Computed values

## SrHf3N4 (R-3m)
r2SCAN, from the optical spectrum results
plasma frequency of the conduction electrons: 5.03 eV

## Fe7Ti (#229)
r2SCAN meta-GGA results
formation energy per atom: -0.06 eV atom⁻¹

## hexagonal InGaO3 (P63/mmc)
r2SCAN+rVV10 with independent particles and HSE06's gap, where absorption reaches 1 per μm results
remark: by direct transitions alone, 0.26 eV above the indirect gap
photon energy at which the absorption coefficient reaches 1 μm⁻¹: 3.61 eV

## Pt2RbSe3 (#166)
Boltzmann equation in the hybrid HSE06 results
coherence (tunnelling) conductivity normalised to total κ_L at 300 K (HSE06 + BTE): 5.74 %
max-to-min anisotropy ratio of the phonon thermal conductivity at 300 K from HSE06 BTE calculations: 8.46
κ_L along the lowest-κ direction at 300 K (HSE06, BTE): 0.35 W/m·K
phonon ⟨Γ/ω⟩ at 300 K (HSE06, BTE): 1.16 %
orientation-averaged phonon thermal conductivity at 300 K calculated with the HSE06 hybrid functional: 2.11 W/m·K

## Cd3MgSe4 (#215)
r2SCAN meta-GGA results
density: 4.99 g/cm^3
formation energy ΔE_cp relative to the most competing phases: 3 meV/atom
cohesion energy: 2.82 eV atom⁻¹

## ZrPdSi (Pnma)
r2SCAN meta-GGA results
shear modulus: 98 GPa
Young's modulus (Y): 247 GPa

## La4STe3 (#221)
r2SCAN+rVV10 results
imaginary part of the interband dielectric function averaged over 800–2500 nm: 3.44
mean absorption cross section per unit volume of a small sphere in water at wavelengths from 700 to 1350 nm: 23.2 μm² per μm³
mean absorption cross section per unit volume of a small sphere in water at wavelengths from 400 to 700 nm: 23.6 μm² per μm³

## GaLa2Ni3 (#194)
Meep, on r2SCAN results
dense-line contrast of the mask: 95.8 %
mask-induced best-focus difference between two pitches: 9.6 nm

## Cd4MgTe5 (#119)
r2SCAN, on the structure from HSEsol results
high-frequency dielectric constant calculated with r2SCAN: 6.82

## Ba7Bi3O2 (#139)
r2SCAN meta-GGA results
formation energy per atom: -1.70 eV atom⁻¹

## Ca2Nb2O7 (#2)
r2SCAN meta-GGA results
Debye-averaged speed of sound: 2.91 km s⁻¹
max. P-wave velocity V_P over all directions: 7.16 km s⁻¹
minimum sound velocity over all directions: 1.78 km s⁻¹
polycrystalline specific acoustic impedance ρv_L: 20.2 MRayl
κ_min (Cahill, 300 K): 0.89 W/m·K

## Zr6ON (R32)
r2SCAN meta-GGA results
formation energy per atom: -1.28 eV atom⁻¹